Formula; Space group; System; Method; Result
ZnAl₂SiP₄; I4̄2m; lattice fixed to that of ZnGa₂SiP₄; MACE-MPA-0+D3(BJ) (machine-learned potential); softest optical mode frequency at q = 0 (negative if unstable) 115.9 cm^-1
CsRbK₂ZnAs₂; R3m; -; GGA-PBEsol; atomic volume 38.9 Å³ per atom
Ta₂RhCo; P4/mmm; -; GGA-PBEsol; softest optical mode frequency at q = 0 (negative if unstable) 102.7 cm^-1
Ga₂Al₄N₃P₃; Cm; -; PET-MAD-S 1.6 (machine-learned potential); formation energy -0.74 eV per atom